Calculated properties

Sc2ZnAl2 (space group P4/mbm), (100) surface, 6.5 Å film / HSE06 / theoretical bandgap energy: 0.0 eV
Ti2Pd2InGa (space group P-6m2), neutral Ga vacancy, 36-atom cell, from the pure elements / PBEsol / ΔE_f: 1.3 eV
Cs2Li3I5 (space group C2/m), (010) surface, 7.0 Å film / PBEsol / VBM depth below vacuum: 5.4 eV
magnesium molybdate (MgMoO₄) (space group No. 15), nanosheet, N = 2 layers / HSE06+D3 / average nearest-neighbor distance ⟨d_NN⟩: 1.825 Å / thickness d from the bottommost to the topmost atom: 10.65 Å / mean interlayer distance: 6.266 Å
AlGa₇N₅P₃ (space group No. 156), oxygen-on-nitrogen substitution (site 5 of 5), site fraction 1/15 / r²SCAN / ΔE_sub: -1.2 eV
BeCdZn2S4 (space group Cm), Se substituting for S (site 1 of 8), 1 in 16 / RS-DDH / theoretical largest energy gap near the Fermi level: 3.072 eV / theoretical gap between the highest occupied and lowest unoccupied levels: 3.072 eV
Pt8CuAg (space group P4/m) / MACE-MPA-0 (machine-learned potential) / ΔH_f: 0.0 eV per atom
intermetallic TiNbW₂Al₁₂ (space group No. 47), neutral tungsten antisite on the aluminum site (site 1 of 6), 32-atom supercell, referenced to the pure elements / PET-OMat-S (machine-learned potential) / ΔE_f: 1.2 eV
calcium lanthanum palladium germanide (CaLaPd₄Ge₂) (space group No. 187), (112̄0) facet, 10.9 Å thick / PET-OMat-S (machine-learned potential) / surface energy σ: 0.9 J/m^2
cadmium(II) selenide (CdSe) (space group No. 136), (001) facet, 8.6 Å thick / N12 / theoretical bandgap energy: 1.6 eV; vs experiment: bulk CdSe (P63mc): band gap 1.7 eV (300 K)
intermetallic SrMg₄ (space group No. 87), (001) facet, 10.6 Å thick / HSE06 (remark: doubtful: it includes the strain energy of another functional's geometry) / surface energy σ: 0.6 J/m^2
niobium selenide (Nb₃Se₄) (space group No. 176), (0001) facet, 3.4 Å thick / vdW-DF-C09 / N(E) within ~0.2 eV of E_F: 0.871 states/eV per atom